Simulation summary

amorphous Al2O3 with 7.2 OH per nm², reaction O-[C3H9Si]* + MoO2Cl2 → O-MoOCl2(O[C3H9Si])* at a full inhibitor layer of (dimethylamino)trimethylsilane (bound by SiMe3(NMe2) + H* → SiC3H9* + C2H7N; 2.7 per nm²), less one molecule per cell,, 1.11 nm² cell, gas at 10 Pa by transition-state theory on ωB97M-V//r2SCAN+rVV10 (remark: not checked against measurements; from a constrained structure, not a true saddle; one patch of a glass that a learned potential made; the product can fall back, so it assumes a further step that takes 1 s; the slab has a lower form; with estimated vibrations) => log10 of the net rate per site in s⁻¹ at 250 °C, ignoring competing reactions -3.4, log10 of the net rate per site in s⁻¹ at 400 °C, ignoring competing reactions -3.4, log10 of the net rate per site in s⁻¹ at 550 °C, ignoring competing reactions -5.2
bare Mo(110) surface, reaction Si(nPr)Cl3 → SiC3H7* + Cl* + Cl* + Cl* (in which further bonds part too; Si(nPr)Cl3 = trichloro(propyl)silane), 1.12 nm² periodic slab, gas held at 10 Pa by transition-state theory on r2SCAN+rVV10 (remark: this method missed its lab check on sticking probabilities; an upper limit; no saddle was found; other bonds change too) => log10 of the net rate per site in s⁻¹ at 150 °C, ignoring competing reactions 4.3, log10 of the net rate per site in s⁻¹ at 250 °C, ignoring competing reactions 4.2, log10 of the net rate per site in s⁻¹ at 350 °C, ignoring competing reactions 4.2, log10 of the net rate per site in s⁻¹ at 450 °C, ignoring competing reactions 4.2
amorphous SiO2 with 4.1 OH per nm², reaction [C6H4N3]* + MoCl5 → Cl* + [C6H4N3]MoCl4 at a full inhibitor layer of benzotriazole (bound by benzotriazole + OH* → C6H4N3* + H2O; 2.1 per nm²), less one molecule per cell,, 1.45 nm² cell, gas at 10 Pa by transition-state theory on optB88-vdW//r2SCAN+rVV10 (remark: not checked against measurements; from a constrained structure, not a true saddle; one patch of a glass that a learned potential made; the reference layer relaxed to a lower form; the slab has a lower form; with estimated vibrations) => log10 of the net rate per site in s⁻¹ at 250 °C, ignoring competing reactions -7.8, log10 of the net rate per site in s⁻¹ at 400 °C, ignoring competing reactions -6.3, log10 of the net rate per site in s⁻¹ at 550 °C, ignoring competing reactions -5.3
bare Cu(111), reaction Hf(NMe2)4 → Hf(NMe2)3* + NMe2* (Hf(NMe2)4 = tetrakis(dimethylamido)hafnium) at a full inhibitor layer of iodoethane (bound by EtI → C2H5* + I*; 2.7 per nm²), 1.48 nm² cell, gas at 10 Pa by transition-state theory on rev-vdW-DF2//r2SCAN+rVV10 (remark: not checked against measurements; an unconfirmed saddle; the inhibitors move aside, over an unknown barrier; the product can fall back, so it assumes a further step that takes 1 s; with estimated vibrations) => log10 of the net rate per site in s⁻¹ at 150 °C, ignoring competing reactions -22.9, log10 of the net rate per site in s⁻¹ at 250 °C, ignoring competing reactions -22.1, log10 of the net rate per site in s⁻¹ at 350 °C, ignoring competing reactions -21.5
a-HfO2 with a surface OH coverage of 6.7 per nm², reaction C2H5S* → C2H4 + S* + H* at a full inhibitor layer of ethanethiol (bound by EtSH + OH* → C2H5S* + H2O; 3.3 per nm²), 1.19 nm² supercell by transition-state theory on ωB97M-V//r2SCAN+rVV10 (remark: r2SCAN+rVV10 missed its lab check on layers' densities and losses; one patch of a glass that a learned potential made; the reference surface relaxed to a lower form; with estimated vibrations) => log10 of the net rate per site in s⁻¹ at 150 °C, ignoring competing reactions -14.6, log10 of the net rate per site in s⁻¹ at 250 °C, ignoring competing reactions -9.4, log10 of the net rate per site in s⁻¹ at 350 °C, ignoring competing reactions -5.9, log10 of the net rate per site in s⁻¹ at 450 °C, ignoring competing reactions -3.3
amorphous Si3N4 surface with 4.3 NH2 nm⁻² and 4.3 NH nm⁻², reaction [C5H7O2]* + Ti(NMe2)4 → NMe2* + [C5H7O2]Ti(NMe2)3 (Ti(NMe2)4 = tetrakis(dimethylamido)titanium) at a full inhibitor layer of acetylacetone (enol) (bound by Hacac + NH2* → C5H7O2* + NH3; 3.4 per nm²), 1.16 nm² periodic slab, gas held at 10 Pa by transition-state theory on ωB97M-V//r2SCAN+rVV10 (remark: not checked against measurements; from a constrained structure, not a true saddle; its edge-sharing tetrahedra may be unusually reactive; one patch of a glass that a learned potential made; the final products' energy is unknown; the slab has a lower form; with estimated vibrations) => log10 of the net rate per site in s⁻¹ at 150 °C, ignoring competing reactions -59.4, log10 of the net rate per site in s⁻¹ at 250 °C, ignoring competing reactions -48.8, log10 of the net rate per site in s⁻¹ at 350 °C, ignoring competing reactions -41.6
amorphous WO3 with 4.1 OH per nm² (a model of tungsten's native oxide), reaction O-[C5H13O2Si]* + Ru(EtCp)2 → O-Ru(EtCp)* + [C5H13O2Si]EtCp (Ru(EtCp)2 = bis(ethylcyclopentadienyl)ruthenium) at a full inhibitor layer of trimethoxy(propyl)silane (bound by Si(nPr)(OMe)3 + H* → SiC5H13O2* + CH4O; 2.0 per nm²), 1.46 nm² cell, gas at 10 Pa by transition-state theory on r2SCAN+rVV10 (remark: not checked against measurements; a structure isn't fully relaxed; from a constrained structure, not a true saddle; one patch of a glass that a learned potential made; the final products' energy is unknown; with estimated vibrations) => log10 of the net rate per site in s⁻¹ at 150 °C, ignoring competing reactions -62.8, log10 of the net rate per site in s⁻¹ at 250 °C, ignoring competing reactions -51.0, log10 of the net rate per site in s⁻¹ at 350 °C, ignoring competing reactions -43.0
clean TiN(100), reaction Ru(EtCp)(dmpd) → Ru(EtCp)* + dmpd* (Ru(EtCp)(dmpd) = (2,4-dimethylpentadienyl)(ethylcyclopentadienyl)ruthenium) at a full inhibitor layer of butanethiol (bound by BuSH → C4H9S* + ½ H2; 5.6 per nm²), 1.78 nm² periodic slab, gas held at 10 Pa by transition-state theory on r2SCAN+rVV10 (remark: not checked against measurements; a surface atom is drawn up, over an unknown barrier; from a constrained structure, not a true saddle; its electronic state is in doubt; the final products' energy is unknown; the inhibitors move aside, over an unknown barrier; the reference layer relaxed to a lower form; the top may be a constrained point on the way into the layer; with estimated vibrations) => log10 of the net rate per site in s⁻¹ at 150 °C, ignoring competing reactions -91.3, log10 of the net rate per site in s⁻¹ at 250 °C, ignoring competing reactions -74.1, log10 of the net rate per site in s⁻¹ at 350 °C, ignoring competing reactions -62.3
bare W(110) surface, reaction Hf(OtBu)4 → C16H35HfO4* + H* (by C-H scission; Hf(OtBu)4 = tetrakis(tert-butoxo)hafnium) at a full inhibitor layer of butylphosphonic acid (bound by BuPO3H2 → PC4H10O3* + ½ H2; 5.4 per nm²), 1.48 nm² periodic slab, gas held at 10 Pa by transition-state theory on r2SCAN+rVV10 (remark: not checked against measurements; a surface atom is drawn up, over an unknown barrier; from a constrained structure, not a true saddle; the final products' energy is unknown; with estimated vibrations) => log10 of the net rate per site in s⁻¹ at 150 °C, ignoring competing reactions -91.6, log10 of the net rate per site in s⁻¹ at 250 °C, ignoring competing reactions -75.5, log10 of the net rate per site in s⁻¹ at 350 °C, ignoring competing reactions -64.5
a-Ta2O5 with a surface OH coverage of 4.7 per nm², reaction O-H* + Ru(tmm)(CO)3 → O-Ru(CO)3(tmm·H)* (Ru(tmm)(CO)3 = tricarbonyl(trimethylenemethane)ruthenium) at a full inhibitor layer of butanethiol (bound by BuSH + OH* → C4H9S* + H2O; 3.1 per nm²), less one molecule per cell,, 1.27 nm² periodic slab, gas held at 10 Pa by transition-state theory on ωB97M-V//r2SCAN+rVV10 (remark: not checked against measurements; an unconfirmed saddle; one patch of a glass that a learned potential made; the product can fall back, so it assumes a further step that takes 1 s; the slab has a lower form; with estimated vibrations) => log10 of the net rate per site in s⁻¹ at 150 °C, ignoring competing reactions -1.7, log10 of the net rate per site in s⁻¹ at 250 °C, ignoring competing reactions -4.1, log10 of the net rate per site in s⁻¹ at 350 °C, ignoring competing reactions -5.7
Ru(0001) surface covered by a quarter monolayer of oxygen on hcp sites in a (2×2) pattern, reaction Ru(EtCp)2 → C14H17Ru* + H* (by C-H scission, with the H going to the surface's O; Ru(EtCp)2 = bis(ethylcyclopentadienyl)ruthenium), 1.01 nm² periodic slab, gas held at 10 Pa by transition-state theory on r2SCAN+rVV10 (remark: this method missed its lab check on sticking probabilities; a higher saddle may lie on the way; crowded by its periodic images; the product can fall back, so it assumes a further step that takes 1 s; the saddle covers only part of the step; with estimated vibrations) => log10 of the net rate per site in s⁻¹ at 150 °C, ignoring competing reactions 1.5, log10 of the net rate per site in s⁻¹ at 250 °C, ignoring competing reactions 1.0, log10 of the net rate per site in s⁻¹ at 350 °C, ignoring competing reactions -1.1, log10 of the net rate per site in s⁻¹ at 450 °C, ignoring competing reactions -2.9
Cu2O(100) with a bridging OH density of 5.6 nm⁻², as a model of the native oxide on Cu, reaction O-H* + WF6 → O-WF5* + HF, 1.43 nm² periodic slab, gas held at 10 Pa by transition-state theory on rev-vdW-DF2//r2SCAN+rVV10 (remark: this method missed its lab check on sticking probabilities) => log10 of the net rate per site in s⁻¹ at 150 °C, ignoring competing reactions -1.5, log10 of the net rate per site in s⁻¹ at 250 °C, ignoring competing reactions -1.3, log10 of the net rate per site in s⁻¹ at 350 °C, ignoring competing reactions -1.1, log10 of the net rate per site in s⁻¹ at 450 °C, ignoring competing reactions -0.9
hydroxylated (-111) surface of monoclinic ZrO2, with 4.5 bridging OH groups per nm², reaction C4H10O3P* + H2O → BuPO3H2 + OH* at a full inhibitor layer of butylphosphonic acid (bound by BuPO3H2 + OH* → PC4H10O3* + H2O; 4.5 per nm²), 1.33 nm² periodic slab, gas held at 10 Pa by transition-state theory on HSE06-D3(BJ)//r2SCAN+rVV10 (remark: r2SCAN+rVV10 missed its lab check on layers' densities and losses; a higher saddle may lie on the way; other bonds change too; the reference surface relaxed to a lower form) => log10 of the net rate per site in s⁻¹ at 150 °C, ignoring competing reactions -15.5, log10 of the net rate per site in s⁻¹ at 250 °C, ignoring competing reactions -10.7, log10 of the net rate per site in s⁻¹ at 350 °C, ignoring competing reactions -7.4, log10 of the net rate per site in s⁻¹ at 450 °C, ignoring competing reactions -5.1
amorphous MoO3 with an OH density of 4.1 nm⁻², as a model of native Mo oxide, reaction O-H* + Hf(NMe2)4 → O-Hf(NMe2)3* + HNMe2 (Hf(NMe2)4 = tetrakis(dimethylamido)hafnium) at a full inhibitor layer of (dimethylamino)trimethylsilane (bound by SiMe3(NMe2) + H* → SiC3H9* + C2H7N; 2.7 per nm²), less one molecule per cell,, 1.46 nm² periodic slab, gas held at 10 Pa by transition-state theory on r2SCAN+rVV10 (remark: not checked against measurements; from a constrained structure, not a true saddle; one patch of a glass that a learned potential made; the true top may be higher; with estimated vibrations) => log10 of the net rate per site in s⁻¹ at 150 °C, ignoring competing reactions 4.1, log10 of the net rate per site in s⁻¹ at 250 °C, ignoring competing reactions 3.9, log10 of the net rate per site in s⁻¹ at 350 °C, ignoring competing reactions 3.0
bare Pt(111) surface, reaction HfCpCl3 → C5H4Cl3Hf* + H* (by C-H scission; HfCpCl3 = trichloro(cyclopentadienyl)hafnium), 1.07 nm² periodic slab, gas held at 10 Pa by transition-state theory on rev-vdW-DF2//r2SCAN+rVV10 (remark: this method missed its lab check on sticking probabilities; assumes that the H is carried off; its electronic state is in doubt; with estimated vibrations) => log10 of the net rate per site in s⁻¹ at 150 °C, ignoring competing reactions 4.1, log10 of the net rate per site in s⁻¹ at 250 °C, ignoring competing reactions 4.1, log10 of the net rate per site in s⁻¹ at 350 °C, ignoring competing reactions 3.8, log10 of the net rate per site in s⁻¹ at 450 °C, ignoring competing reactions 3.2
a-TiO2 with a surface OH coverage of 4.1 per nm², reaction O-H* + Ru(EtCp)2 → O-Ru(EtCp)* + EtCpH (Ru(EtCp)2 = bis(ethylcyclopentadienyl)ruthenium) at a full inhibitor layer of 3-hexyne (bound by hexyne + H* → C6H11*; 2.7 per nm²), less one molecule per cell,, 1.46 nm² periodic slab, gas held at 10 Pa by transition-state theory on r2SCAN+rVV10 (remark: not checked against measurements; an unconfirmed saddle; one patch of a glass that a learned potential made; the separated products may be too high; with estimated vibrations) => log10 of the net rate per site in s⁻¹ at 150 °C, ignoring competing reactions -15.9, log10 of the net rate per site in s⁻¹ at 250 °C, ignoring competing reactions -13.2, log10 of the net rate per site in s⁻¹ at 350 °C, ignoring competing reactions -11.3